## pristine TiN(100), dicarbonyl(methylcyclopentadienyl)(nitrosyl)molybdenum adsorbed on a full inhibitor layer of aniline (bound by aniline → C6H6N* + ½ H2; 4.5 per nm²), less one molecule per cell,, cell footprint 1.78 nm²
r²SCAN+rVV10 results
remark: its electronic state is in doubt
shortest O–H distance between the molecule and an inhibitor (O in the molecule, H in the inhibitor): 2.51 Å
z-position of the precursor Mo relative to the top heavy atom of the undisturbed layer: 2.2 Å
net Bader charge of the adsorbed molecule: -0.03 e

## bare Cu(111), bis(acetylacetonato)dicarbonylruthenium adsorbed on a full inhibitor layer of butanethiol (bound by BuSH → C4H9S* + ½ H2; 6.1 per nm²), less one molecule per cell,, 1.48 nm² cell
r²SCAN+rVV10 results
shortest O–H distance between the molecule and an inhibitor (O in the molecule, H in the inhibitor): 2.43 Å
z-position of the precursor Ru relative to the top heavy atom of the undisturbed layer: 2.9 Å
net Bader charge of the adsorbed molecule: -0.01 e

## amorphous Al2O3 with 7.2 OH/nm², Mo(CO)6 adsorbed on a full inhibitor layer of octylphosphonic acid (bound by OctPO3H2 → OctPO3H2*; 4.5 per nm²), cell footprint 1.11 nm²
r²SCAN+rVV10 results
remark: one patch of a glass that a learned potential made; the reference layer relaxed to a lower form; the slab has a lower form
shortest O–H distance between the molecule and an inhibitor (O in the molecule, H in the inhibitor): 2.50 Å
z-position of the precursor Mo relative to the top heavy atom of the undisturbed layer: 1.5 Å
net Bader charge of the adsorbed molecule: -0.03 e

## O-precovered Ru(0001) (θ = 0.25 ML, hcp hollows, 2×2 structure), MoO2Cl2 adsorbed on a full inhibitor layer of butanethiol (bound by BuSH → C4H9S* + ½ H2; 5.7 per nm²), cell footprint 1.76 nm²
r²SCAN+rVV10 results
shortest O–H distance between the molecule and an inhibitor (O in the molecule, H in the inhibitor): 2.40 Å
z-position of the precursor Mo relative to the top heavy atom of the undisturbed layer: 2.1 Å
net Bader charge of the adsorbed molecule: -0.34 e

## amorphous SiO2 with 4.1 OH/nm², RuO4 adsorbed on a full inhibitor layer of (dimethylamino)dimethyl(octyl)silane (bound by SiMe2(nOct)(NMe2) + H* → SiC10H23* + C2H7N; 2.8 per nm²), less one molecule per cell,, cell footprint 1.45 nm²
r²SCAN+rVV10 results
remark: a better pose may have been missed; one patch of a glass that a learned potential made; the reference layer relaxed to a lower form; the slab has a lower form
shortest O–H distance between the molecule and an inhibitor (O in the molecule, H in the inhibitor): 2.40 Å
z-position of the precursor Ru relative to the top heavy atom of the undisturbed layer: -3.4 Å
net Bader charge of the adsorbed molecule: -0.06 e